First-principles data

Al3FeO6 (Pc) was studied in DFT (r2SCAN), where its D_calc equals 4.35 g/cm^3, its formation energy ΔEcp relative to the most competing phases equals 33 meV atom⁻¹ and its atomisation energy per atom equals 6.12 eV/atom.

Within r²SCAN+rVV10, LuNaO2 (C2/c) is found to have a total magnetic moment per atom of 0.00 μB per atom.

ZrFr2As2 (Pn-3m) was studied in r²SCAN+rVV10, where its D_calc equals 6.23 g/cm^3 and its formation energy ΔEcp relative to the most competing phases equals 29 meV atom⁻¹.

Co2BeLi2F8 (I212121) was studied in r²SCAN+U, where its maximum local magnetic moment equals 2.63 Bohr magnetons, its saturation magnetic polarisation Js equals 0.47 T and its energy gain of the FM state over the most stable alternative spin configuration equals 1 meV per magnetic atom.

iron arsenic sulfide (FeAsS) (Fdd2) was studied in hybrid DFT (HSE06), where its theoretical smallest valence-to-conduction band separation at the same k-point equals 1.44 eV. As measured, FeAsS (P21/c) has a band gap of 0.78 eV.

Within DFT (r2SCAN), NiAgKF6 (F-43m) is found to have a theoretical bandgap energy of 1.07 eV.

Within DFT (r2SCAN), Al4Ga2LuGd (P4/mmm) is found to have a total magnetic moment per atom of 0.00 μB per atom.

CsNaCo4As4 (Amm2) was studied in DFT (r2SCAN), where its D_calc equals 5.84 g/cm^3, its formation energy ΔEcp relative to the most competing phases equals 10 meV atom⁻¹, its atomisation energy per atom equals 3.54 eV/atom and its DOS at EF equals 0.35 per eV per atom.

Within r²SCAN+U, VCsF3 (R-3m) is found to have a formation energy of -3.04 eV/atom.

Ir3VHf9Si (P63/mmc) was studied in DFT (r2SCAN), where its volume equals 19.0 Å³/atom.

WTiB4 (Immm) was studied in DFT-PBE, where its total magnetic moment per atom equals 0.00 μB per atom.

TlPd2Se3 (P-3m1) was studied in DFT-PBE, where its volume equals 24.6 Å³/atom.